Calculated properties

α-Ga$_2$O$_3$ [R$\bar{3}$c], carbon dopant on an oxygen site, +4 charge state, C relaxes to an interstitial-like position next to the vacated site / PBEsol / length of each of the 2 shortest C–O contacts, counting neighbors of C and of its unrelaxed position 1.32 Å / C–O bond-stretching force constant k (2 closest O among the neighbours of C and of its original site) 28.8 eV/Å² / length of each of the 2 shortest C–Ga contacts, counting neighbors of C and of its unrelaxed position 2.82 Å / C–Ga bond-stretching force constant k (2 closest Ga among the neighbours of C and of its original site) 0.1 eV/Å² / d(C–Ga) for the 3rd–4th closest Ga atoms among the neighbours of C and of its original site 3.02 Å / k$_{stretch}$(C–Ga) for the 3rd–4th closest Ga to C among those adjacent to it or to its initial site 0.4 eV/Å²
α-Al2O3 [R-3c], C on Al's site, charge +1, C relaxed off the site / PBEsol / length of each of the 3 shortest C–O contacts, counting neighbors of C and of its unrelaxed position 1.31 Å / C–O bond-stretching force constant k (3 closest O among the neighbours of C and of its original site) 29.6 eV/Å² / carbon–oxygen separation for the 4th to 6th nearest O atoms in the combined coordination environment of C and its original site 2.76 Å / C–O stretching force constant for the 4th to 6th nearest O among the neighbors of C and of its initial site -0.9 eV/Å²
cassiterite (SnO$_2$), carbon dopant on a tin site, neutral, C relaxed off-center, resembling a vacancy-interstitial pair / HSE06 / d(C–O) for the 6th closest O atom among the neighbours of C and of its initial site 3.05 Å / C–O bond-stretching force constant (6th closest O atom among the neighbours of C and of its original site) -0.6 eV/Å²